Computed values

1. monoclinic InGaO3 in C2/m: DFT-HSE06 calculated min. direct gap 3.57 eV, calculated Eg^SOC 3.51 eV [experiment: band gap = 3.3 eV (β-Ga2O3 type, approximate)]
2. BaCo2P2 in I4/mmm, tetragonal: DFT-r2SCAN incompressibility 89 GPa
3. Mn3Ir in P63/mmc: DFT-r2SCAN net magnetic moment μ 1.00 μ_B/atom
4. CrTe5 in P2/m, monoclinic: r²SCAN+rVV10 incompressibility 41 GPa